{"formula": "Sn4TaTi", "sg": "I4/mcm, #140", "case": "Mo_Ti defect, substitution level 1/4", "xc": "r2SCAN+SOC", "remark": "doubtful: it includes the strain energy of another functional's geometry", "substitution energy [eV]": 1.21}
{"formula": "Rh2In5", "sg": "C2/m", "xc": "BEEF-vdW", "remark": "doubtful: it includes the strain energy of another functional's geometry", "formation energy [eV per atom]": -0.22}
{"formula": "lanthanum scandate (LaScO3)", "sg": "R3c, #161", "xc": "revTPSS", "remark": "doubtful: the cell and its end members may not have kept one structure", "formation energy referenced to the R-3c phases of La2O3 and Sc2O3 [meV/atom]": -84.75}
{"formula": "La4SSbSe2", "sg": "Imma, #74", "case": "(110)-oriented surface, d_slab = 6.1 Å", "xc": "DFT-r2SCAN", "work function Φ [eV]": 2.81}
{"formula": "Cu2HgGeSe2Te2", "sg": "Fmm2", "xc": "DFT-r2SCAN", "computed bandgap [eV]": 0.00}
{"formula": "CTa2", "case": "(11-20) film, about 8 Å thick, with Nb for the outermost Ta", "xc": "DFT-PBEsol", "work function Φ [eV]": 3.46}
{"formula": "Co2NiW", "sg": "I4/mmm, #139", "xc": "r2SCAN+rVV10", "formation energy [eV per atom]": 0.09}
{"formula": "magnesium orthosilicate (Mg2SiO4)", "sg": "P-3m1, #164", "case": "Au_Si defect, substitution level 1/6", "xc": "DFT-r2SCAN", "substitution energy [eV]": 11.18}
{"formula": "thallium lead iodide (TlPbI3)", "sg": "Cmcm, #63", "case": "Sb_Pb defect, substitution level 1/6", "xc": "DFT-r2SCAN", "cell parameter a [Å]": 4.637, "cell parameter along the b axis [Å]": 15.10, "cell length c [Å]": 12.14, "mean dopant-site bond length (CN = 6) [Å]": 3.152, "lattice volume change on a per-atom basis [%]": 0.101}
{"formula": "Ir3RhIn4", "sg": "I4/mmm", "case": "(100) surface, 11.4 Å film", "xc": "DFT-r2SCAN", "mean nearest-neighbor separation [Å]": 2.728, "distance between the top and bottom atomic planes of the slab [Å]": 9.595, "minimum interatomic distance [Å]": 2.648}
{"formula": "BaCu4P2", "sg": "C2/m, #12", "case": "Se_P defect, substitution level 1/10", "xc": "r2SCAN-L", "remark": "doubtful: it includes the strain energy of another functional's geometry", "substitution energy [eV]": -0.35}
{"formula": "Tl2PbHfS4", "sg": "C2/c", "case": "neutral Hf interstitial, 32-atom cell, from the pure elements", "xc": "MACE-MPA-0 (machine-learned potential)", "formation energy [eV]": 0.93}